DFT results

With PBEsol, we obtain for the SrLaO$_4$(010) surface (#8) (10.1 Å film) a N(E) within ~0.2 eV of E$_F$ of 1.121 states/eV per atom.

With SOGGA, we obtain for Zr$_5$Mo (#123) a N(E) within ~0.2 eV of E$_F$ of 1.605 states/eV per atom.

Calculations on the Sr$_3$Au$_4$Cu$_2$(001) surface (#12) (8.4 Å film) with r2SCAN+D3(BJ)-ATM+SOC (remark: doubtful) yield a N(E) within ~0.2 eV of E$_F$ of 0.351 states/eV per atom.

With WC, we obtain for a (10-10) film of BaGa$_5$ (about 8 Å thick, with Au for the outermost Ga) (remark: doubtful) a N(E) within ~0.2 eV of E$_F$ of 0.420 states/eV per atom.

With r2SCAN, we obtain for the V$_2$NbTa$_2$C$_5$(110) surface (#139) (4.3 Å film) a N(E) within ~0.2 eV of E$_F$ of 0.422 states/eV per atom.

Calculations on the Sc$_5$GeS$_4$(100) surface (#87) (8.2 Å film) with optB86b-vdW yield a N(E) within ~0.2 eV of E$_F$ of 0.479 states/eV per atom.

With HSE06, we obtain for the InBi(11-20) surface (#187) (5.1 Å film) (remark: doubtful) a N(E) within ~0.2 eV of E$_F$ of 0.464 states/eV per atom.

Calculations on a (001) film of Zr$_3$Sn (about 10 Å thick, with Al for the outermost Sn) with MGGAC yield a N(E) within ~0.2 eV of E$_F$ of 1.064 states/eV per atom.

With r2SCAN, we obtain for Ta$_2$W$_3$Mo$_2$ (#166) a N(E) within ~0.2 eV of E$_F$ of 0.383 states/eV per atom.

With v2-sregTM, we obtain for the PdPtSb$_2$(10-10) surface (#164) (14.3 Å film) a N(E) within ~0.2 eV of E$_F$ of 0.401 states/eV per atom.

With HSE06, we obtain for the HfAu$_4$Ga(100) surface (#65) (4.9 Å film) a N(E) within ~0.2 eV of E$_F$ of 0.538 states/eV per atom.

Calculations on Fe$_2$Co$_3$ (#166) with r2SCAN yield a N(E) within ~0.2 eV of E$_F$ of 0.517 states/eV per atom, a spin polarization around the Fermi energy of -51.89 %, a largest local magnetic moment (spin contribution) of 2.989 μB and an orbital part of the moment on the most strongly magnetic element of 0.052 μB.

With optB88-vdW, we obtain for the Sc$_3$C(11-20) surface (#166) (9.8 Å film) a N(E) within ~0.2 eV of E$_F$ of 1.162 states/eV per atom.

With r2SCAN, we obtain for the (001) surface of Nb2Co7 (C2/m) (5.8 Å film) a N(E) within ~0.2 eV of E$_F$ of 1.250 states/eV per atom, a spin polarization around the Fermi energy of -51.89 % and a largest local magnetic moment (spin contribution) of 1.820 μB.

With LDA, we obtain for BaCuAlSi$_2$ (#119) a N(E) within ~0.2 eV of E$_F$ of 0.252 states/eV per atom.

Calculations on the (110) surface of VSnO4 (I41md) (13.9 Å film) with r2SCAN yield a N(E) within ~0.2 eV of E$_F$ of 0.179 states/eV per atom, a spin polarization around the Fermi energy of 99.62 % and a largest local magnetic moment (spin contribution) of 1.069 μB.

Calculations on WCoGe (#189) with LDA yield a N(E) within ~0.2 eV of E$_F$ of 1.282 states/eV per atom, a spin polarization around the Fermi energy of -13.39 % and a largest local magnetic moment (spin contribution) of 0.411 μB.

Calculations on the Ta$_4$Mo$_3$(0001) surface (#166) (13.1 Å film) with HSE06 yield a N(E) within ~0.2 eV of E$_F$ of 0.700 states/eV per atom.

With HSE06, we obtain for the Y$_6$In$_3$O$_2$(101) surface (#139) (4.6 Å film) a N(E) within ~0.2 eV of E$_F$ of 0.418 states/eV per atom.

Calculations on the Ti$_2$NiAl(100) surface (#139) (4.1 Å film) with HSE06 yield a N(E) within ~0.2 eV of E$_F$ of 0.678 states/eV per atom.

With HSE06, we obtain for the SrPdP(11-20) surface (#187) (8.2 Å film) a N(E) within ~0.2 eV of E$_F$ of 0.425 states/eV per atom.

With HSE06, we obtain for the (010) surface of In3AsS2 (Immm) (11.1 Å film) (remark: doubtful) a N(E) within ~0.2 eV of E$_F$ of 0.163 states/eV per atom.

Calculations on the (110) surface of Ti3Nb2Ru5 (P2/m) (5.6 Å film) with HISS yield a N(E) within ~0.2 eV of E$_F$ of 0.487 states/eV per atom.

With LDA, we obtain for Fe$_2$PtPdNi$_2$ (#123) a N(E) within ~0.2 eV of E$_F$ of 1.167 states/eV per atom, a spin polarization around the Fermi energy of -62.30 % and a largest local magnetic moment (spin contribution) of 2.779 μB.